{"formula": "Y3Si2C2", "sg": "I4/mmm, no. 139", "xc": "HISS", "electronic DOS in a window of about ±0.2 eV centered on the Fermi energy [states/eV per atom]": 0.403}